Compound & System & Functional & Relaxation volume (charge -1, Fermi level at the valence band top) [Å³] & Relaxation volume (charge -1, Fermi level at the conduction band bottom) [Å³] & Slope of the formation energy with tensile biaxial strain in the (001) plane (charge -1, Fermi level at the valence band top) [meV/%] & Slope of the formation energy with tensile strain under uniaxial stress along [110] (charge -1, Fermi level at the valence band top, minimum over orientations) [meV/%] & Slope of the formation energy with tensile strain under uniaxial stress along [110] (charge -1, Fermi level at the valence band top, maximum over orientations) [meV/%] \\
\hline
zincblende GaAs & As-site N adjacent to Ga-site Mg (N$_{As}$–Mg$_{Ga}$), in its lowest form at each charge & DD-r2SCAN & -23.5 & -41.6 & 126 & 52 & 72 \\